DFT results

crystal; system; method; remark; elastic modulus C44 [GPa]; elastic modulus C55 [GPa]; elastic modulus C66 [GPa]
Hf0.5Zr0.5O2:(Gd,F) in the polar Pca2₁ phase, 12.5% cation-site Gd and 6.25% anion-site F; stress-free, one quasi-random Hf14Zr14Gd4O60F4 cell, single domain, axis 1 the long one and 3 along the polarization as counted from fluorite; r2SCAN; not checked against measurements; 83; 78; 111
Pca2₁ Hf0.75Zr0.25O2 with 12.5% Y on cation sites, compensated by vacancies on 3.12% of O sites; stress-free, one quasi-random Hf21Zr7Y4O62 cell, single domain, axis 1 the long one and 3 along the polarization as counted from fluorite; r2SCAN+rVV10; not checked against measurements; 77; 64; 103